First-principles data

- a-InGaZnO4 obtained at a quenching rate of 270 K ps⁻¹, O atom (bonded to 2 In and 2 Zn at 2.05 to 2.13 Å), defect-free, quenched sample 5: r²SCAN (remark: such values missed their lab check; a learned potential made the glass) electric quadrupole coupling constant C_Q of the O-17 nucleus 2.66 MHz, EFG asymmetry parameter η 0.63